DD-PBE0 gives amorphous indium silicon oxide (In:Si = 14:1 in atomic ratio) with interstitial hydrogen (152-atom model no. 1) (remark: a learned potential made the glass; not checked against measurements) a (+1/-1) CTL below the CBM (minimum-energy site for each charge, hydridic H only at -1) of -0.90 eV and a defect level +1/-1 below EC (positive = below the CBM), with each charge state at its minimum-energy site of -0.90 eV.
LAK ΔSCF on r²SCAN geometries predicts that an O atom (neighbours Zn at 1.96 Å (which has 4 O), Ga at 1.97 Å (5 O), Ga at 1.97 Å (5 O); 2.56 Å from the defect) at an O vacancy holding one H (charge +1; as H on metal; the missing O was bonded to 1 In and 2 Zn; nearest metals Zn at 1.9 Å, In at 1.9 Å, Zn at 1.9 Å, Ga at 3.5 Å and Ga at 3.7 Å) in amorphous In-Ga-Zn-O (In:Ga:Zn = 1:2:1) (remark: not checked against measurements; a learned potential made the glass; includes a lasting rearrangement of the glass; without the cell's charged background, about 0.2 eV higher per unit of positive charge) has an O 1s BE shift vs. mean O BE of the defect-free film of -0.03 eV.
LDA on rescaled PBEsol geometries gives the B step (close-packed, with a triangular microfacet) on the Ti-ended (111) surface of TiN (Fm-3m) (unreconstructed, one layer high, from the vicinal (331) surface with terraces 6.0 Å wide, second lowest-energy edge termination in PBEsol at midway chemical potentials, whose least coordinated atom is Ti with 2 neighbours, with 0.33 fewer N atoms per period than the crystal and its terraces would have) (remark: such dipoles came out smaller than the few measured ones) a step dipole moment per repeat unit (positive when it reduces the work function) of 0.464 D.
r²SCAN predicts that cubic yttrium oxide (Ia3̄) (bixbyite structure, uniaxial tension along [100], other stresses relaxed) has a σ_true (tension, ε = 1%) of 1.52 GPa, a σ_true (tension, ε = 2.5%) of 3.91 GPa, a σ_true (tension, ε = 5%) of 8.23 GPa, a σ_true (tension, ε = 7.5%) of 12.8 GPa, a σ_true (tension, ε = 10%) of 17.7 GPa and a σ_true (tension, ε = 12.5%) of 22.7 GPa.
ωB97M-V//ωB97X-D3(BJ) gives the gas-phase ligand exchange WBr5 + SiH2Cl2 → WHBr4 + SiHBrCl2 (remark: not checked against measurements; strong spin-orbit coupling is left out) a H(TS) − H(separated reactants) at 298 K on the doublet (S = 1/2) surface of 50.4 kJ mol⁻¹.
optB86b-vdW on r²SCAN geometries gives Ta-site Nb in cubic tantalum carbide (Fm3̄m) (element-rich limits at μi = μi(pure element) or where a vacancy formation energy reaches zero, other compounds neglected) (remark: not checked against measurements) a solution energy of Nb under Ta-rich conditions, relative to bulk Nb of -0.75 eV and a solution energy of Nb under C-rich conditions, relative to bulk Nb of -1.34 eV.
r²SCAN+rVV10 predicts that C₂H₄ adsorbed on germanium (100)-(2×1) with one OH and one H on every dimer, the OH groups lined up on the same side of the row (molecular adsorption, coverage 0.78 nm⁻²) (remark: at best metastable, as a reacted form is lower in r2SCAN+rVV10) has a substrate deformation energy E_def,sub of 0.02 eV, a distortion energy of the adsorbate, E_dist,ads of 0.00 eV, an adsorbate-surface interaction energy E_int at the adsorbed geometry of -0.35 eV, an E_ads,nl (nonlocal dispersion part of the adsorption energy) of -0.12 eV, an adsorption ΔZPE of 0.04 eV and a highest normal-mode wavenumber of the adsorbate in the harmonic approximation of 3223 cm-1.
r²SCAN gives La-site Co in hexagonal lanthanum oxide (total magnetization (μB): 5 for q = +1, 4 for q = 0) (remark: the host also self-traps holes; such energies were too low in their lab check) a vertical absorption energy for exciting a valence band electron to the defect at charge +1 of 1.86 eV.
PW6B95-D3(BJ)//ωB97X-D3(BJ) predicts that the gas-phase proton-transfer reaction Rh(CH₃O)F₅ + CH₃OH → Rh(CH₃O)₂F₄ + HF (remark: the same calculation in ωB97M-V missed its lab check on activation energies; spin-contaminated; a ground state's spin is unsure) has a H(TS) − H(separated reactants) at 298 K on the doublet (S = 1/2) surface of 54.5 kJ mol⁻¹.
r²SCAN with HSE06 band edges + a polaron self-interaction correction gives K on Ga's site in GaAl3P4 (P-43m) (an ordered alloy, with the pure elements as reservoirs) (remark: not converged with the cell's size; not checked against measurements) a defect formation enthalpy with the Fermi energy at midgap of 4.05 eV and a stable charge state q at midgap EF of -1 e.
r²SCAN+rVV10 gives Mg-substituted Pbca HfO₂ (antipolar orthorhombic), Mg/(all cations) = 6.25%, compensating O vacancy site fraction = 3.12% (in-plane lattice fixed to the polar phase's (111) plane at -2% biaxial strain, most stable orientation of this phase, one Hf₃₀Mg₂O₆₂ special quasirandom structure) an effective number of nearest neighbors of Mg of 5.7, a mean bond length around Mg of 2.112 angstrom, an effective number of nearest neighbors of Hf of 6.6, a mean bond length around Hf of 2.114 angstrom, an effective number of nearest neighbors of O of 3.4 and a mean bond length around O of 2.114 angstrom.
ωB97M-V/C-PCM//B3LYP-D4 gives the aqueous cleavage of the Si-Ge bond of SiH2(GeH3)-GeH3 (a cluster model of SiGe) by HF2⁻ (2 further explicit waters, etchant at 1 mol/L, associative path) (remark: this method missed its lab check) a Gibbs energy change ΔG for forming the prereaction complex from the separated reactants at 25 °C of 35.8 kJ mol⁻¹, a free energy of the Si–F bond-forming transition state TS1 relative to the isolated reactants at 25 °C of 57.3 kJ mol⁻¹, a ΔG(INT1, adduct) at 25 °C relative to separated reactants of 50.1 kJ mol⁻¹, a G(INT2) − G(separated reactants) at 25 °C (bond broken, new group on the center) of 71.7 kJ mol⁻¹, a G(TS3) − G(separated reactants) at 25 °C for forming the Si–F bond with 2 H transfers of 83.6 kJ mol⁻¹ and a G_rel of the product complex (25 °C, reference: infinitely separated reactants) of -51.2 kJ mol⁻¹.
HSE06 ΔSCF on r²SCAN+rVV10 geometries predicts that a C atom (in C7H9Mn; bonded to 3 H and C) of the adsorbed product of the step O-H* + Mn(EtCp)2 → O-Mn(EtCp)* + EtCpH on (101) surface of α-cristobalite SiO₂ with a single-silanol density of 4.9 nm⁻² (at a coverage of 0.61/nm²) (remark: its lab check passed, but had no case like this; the product may have lower forms) has an EB(C 1s) (adsorbate-free surface E_vac = 0, calibrated to one experimental line) of 289.81 eV.
r²SCAN gives an O atom (bonded to 2 In and 1 Ga at 1.95 to 2.15 Å) in amorphous InGaO_x (In/Ga = 1/2) (non-defective cell, melt-quench realization 4) (remark: such values missed their lab check; a learned potential made the glass) a ¹⁷O quadrupole coupling constant (C_Q) of 5.46 MHz and an asymmetry parameter η of the electric field gradient tensor of 0.29.
r²SCAN gives vacancy-mediated migration of La in cubic ruthenium aluminide (Pm3̄m) (replacing aluminum, with an aluminum-site vacancy as its partner) (remark: not checked against measurements; a structure wasn't relaxed in its final electronic state; the vacancy wasn't relaxed in its final electronic state; in the lowest pair an atom of Ru has filled the Al vacancy and left its own site empty) a solute–vacancy binding energy (positive = attractive) of 1.02 eV.
transition-state theory with Eckart tunneling on r²SCAN-D4//ωB97X-D3(BJ) gives the gas-phase ligand-exchange reaction PtCl₂(CO)₂ + Ga(CH₃)₃ → Pt(CH₃)Cl(CO)₂ + Ga(CH₃)₂Cl (remark: not checked against measurements) a log10 of the high-pressure-limit rate constant (cm³ molecule⁻¹ s⁻¹) at 100 °C of -19.6, a log10 of the high-pressure-limit rate constant (cm³ molecule⁻¹ s⁻¹) at 200 °C of -18.7, a log10 of the high-pressure-limit rate constant (cm³ molecule⁻¹ s⁻¹) at 300 °C of -18.0 and a log10 of the high-pressure-limit rate constant (cm³ molecule⁻¹ s⁻¹) at 400 °C of -17.6.